Calculated properties

With r2SCAN+rVV10, we obtain for the etch step (*O)3Si(CH3) + HF(g) + H2O(g) → (*O)2SiF(CH3) + *OH + H2O(g) (HF breaking the Si-O back bond, with H2O as the proton's relay) on α-cristobalite SiO2(101) with 4.9 Si-CH3 per nm² (A_cell = 1.63 nm²) (remark: not checked against measurements; a better way to the gas may need less) a desorption energy of the gas-phase product of 0.20 eV.